Calculated properties

Cs2CaCd2Se4 in C2/m was studied in hybrid DFT (HSE06), where its theoretical VBM–CBM gap equals 2.51 eV.

Within rigid-ion Morse (force field), Sr5MgO6 in C2/m is found to have a volume of 15.8 A^3/atom.

In2Ga6Se7S in P3m1 (biaxial ε_∥ = +0.5%, (0001) plane) was studied in r2SCAN+D3(BJ), where its lowest Γ-point phonon frequency excluding acoustic modes (imaginary reported as negative) equals 11.59 cm⁻¹.

Within hybrid DFT (HSE06), Mg2LaAs2 in P-3m1 is found to have a ΔE_f of -1.10 eV per atom.

ordered CdS0.25Te0.75 in I-42m was studied in rMS-RPBEl, where its ΔE_f equals -0.47 eV per atom.

ordered Co2Ge0.5Si0.5 in P4/mmm (same cell size and shape as Pt4GeSi) was studied in DFT (LDA), where its theoretical VBM–CBM gap equals 0.00 eV.

Within hybrid DFT (HSE06), SrCa2NAs in P4/mmm is found to have a volume of 23.1 A^3/atom.

MgFePt2 in P4/mmm (biaxial ε_∥ = +0.5%, (001) plane) was studied in EAM (force field) (remark: doubtful: it relaxed to a cell whose proportions differ from the given one's by over 8%), where its volume equals 15.2 A^3/atom.